* zinc-blende AlAs in F-43m, (110) face, slab thickness = 18.2 Å: DFT (r2SCAN) VBM depth below vacuum 5.62 eV [experimental value: AlAs (F-43m): ionisation energy 6 eV]
* Bi2S3 in R-3m, freestanding sheet, 1L: DFT (LDA) VBM depth below vacuum 6.59 eV
* SnS in Pnma, (010) face, slab thickness = 8.0 Å: HSE03 VBM depth below vacuum 5.41 eV [experimental value: SnS (Pnma): ionisation energy 4.71 eV (single crystal, 300 K, XPS)]
* BeZnSe2 in P3m1, (11-20) face, slab thickness = 3.9 Å: HSE06@PBE VBM depth below vacuum 6.93 eV